Simulation summary

Q: What does rev-vdW-DF2 give for adsorbed HI on tetragonal WSi₂(112) (Si termination, 6.4 I/nm² preadsorbed) (slab cell with a surface area of 1.24 nm²) (remark: the surface itself rearranges)?
A: The internal I-H bond length of the adsorbate is 1.65 Å.

Q: What does rev-vdW-DF2 give for adsorbed HI on the Al-terminated γ-phase TiAl(110) slab with a preadsorbed I coverage of 7.3 nm⁻² (slab cell with a surface area of 1.37 nm²) (remark: the surface itself rearranges; the layer rearranges into a lower form than its reference; the layer has a lower arrangement that the search missed; the search may have missed a lower arrangement of the layer; may include a further rebuilding of the surface)?
A: The internal I-H bond length of the adsorbate is 1.65 Å.